Simulation summary

BaPtCd$_3$ in I4mm by DFT (LDA) -> formation energy -0.4 eV per atom
InGa2NAs2 in Cm by DFT-r2SCAN -> formation energy -0.3 eV per atom
BaCuAs in P6$_3$/mmc by vdW-DF3-opt1 -> formation energy -0.8 eV per atom
Y3PtZn2 in P-3m1 by DFT-PBEsol -> formation energy -0.6 eV per atom